When AmCl3 (P63/m, #176) is calculated with r2SCAN (remark: doubtful), the density of states within about 0.4 eV of the Fermi energy is 0.990 states/eV per atom and the electron spin polarization in an energy window around EF is 100 %. When GaAlNAs (Pmn21) is calculated with HSE06 (remark: doubtful: it includes the strain energy of another functional's geometry), the heat of formation is -0.59 eV per atom.